Calculated properties

We ran r2SCAN+rVV10 on ordered Zn0.5Hg0.5S (P2_1/m) and found that its V/N is 23.2 Å³/atom. When orthorhombic ZnSiN2 (Pna2_1) ([100]–[010] shear strain: +3.6%) is calculated with DFT-HSE06, the calculated direct band gap is 5.111 eV, the median optical excitation energy is 10.63 eV, the strain energy is 5.712 meV per atom and the shear stress is 4.930 GPa. When Bi2 Pb1 Se2 Te2 (P2/m) (ε = +3% along [100], all other strain components zero) is calculated with rev-vdW-DF2, the electron effective mass m* is 0.13 mₑ. When DyPtSb (dysprosium platinum antimonide) (I-4m2) (pressure: 6 GPa) is calculated with DFT-PBEsol, the a-axis lattice constant is 4.542 Å, the unit-cell edge length c is 6.445 Å, the density is 11.97 g/cm3, the mean nearest-neighbour (NN) spacing is 2.784 Å, the minimum distance from Dy to its nearest neighbors is 2.784 Å and the largest Dy–ligand distance in the first coordination shell is 2.784 Å. We ran PET-OMAD-S (machine-learned potential) on Tl2HCl (P4/mmm) and found that its frequency of the lowest Γ-point optical mode (negative values denote imaginary frequencies) is -462.9 cm⁻¹. When CaNiO2 (calcium nickel oxide) (P4/mmm) (pressure: 12 GPa) is calculated with DFT-r2SCAN, the change in cell volume is -7.530 %. We ran DFT-PBEsol on InAlAs2 (P3m1) (-2% biaxial strain in the (11-20) plane) (remark: without LO-TO splitting) and found that its ω_max(Γ) is 355 cm⁻¹. We ran rVV10 on Br3 C2 N1 (P2_1/c) (pressure: 1.5 GPa) and found that its electron effective mass m* is 1.76 mₑ. When Rb4TiVF10 (C2/m) is calculated with DFT-PBEsol, the maximum site-projected spin moment is 1.714 μ_B. When IrAuS4 (iridium gold sulfide) (P2/m) (under biaxial strain of +2.25% in the (001) plane) is calculated with TASK, the electron effective mass m* is 0.54 mₑ. We ran SevenNet-0 (machine-learned potential) on Pd8AgAu (P2/m) and found that its formation enthalpy is -0.02 eV atom⁻¹. When S1 Sc2 Te2 (R-3m) is calculated with DFT-HSE06, the calculated direct band gap is 1.531 eV.